Computed values

With MACE-MPA-0 (machine-learned potential), we obtain for Ag3AsS2Te2 [C2] (remark: without LO-TO splitting) a maximum zone-center phonon frequency (no LO-TO splitting) of 313 cm-1.